{"formula": "Na2Mn2SnS6", "sg": "C2/m", "xc": "r2SCAN", "calculated least direct gap [eV]": 1.08, "calculated band gap with spin-orbit coupling [eV]": 1.05}
{"formula": "Rb3K2InI6", "sg": "C2/m, monoclinic", "xc": "r2SCAN+rVV10", "nearest neighbours (K–I) [Å]": 3.50, "nearest neighbours (In–I) [Å]": 3.51, "nearest neighbours (Rb–I) [Å]": 3.62}
{"formula": "CuInBi", "sg": "F-43m", "xc": "r2SCAN", "elastic constant (C11) [GPa]": 99.4, "elastic constant (C12) [GPa]": 48.4, "elastic constant (C44) [GPa]": 1.8}
{"formula": "D022 HfGa3", "xc": "r2SCAN", "electrons per atom (filled shells, Hf 5d)": 3.4, "band centre from the Fermi level (filled shells, Hf 5d) [eV]": -2.39, "electrons per atom (filled shells, Ga 4s)": 1.0, "band centre from the Fermi level (filled shells, Ga 4s) [eV]": -6.34, "electrons per atom (filled shells, Ga 4p)": 2.0, "band centre from the Fermi level (filled shells, Ga 4p) [eV]": -3.73}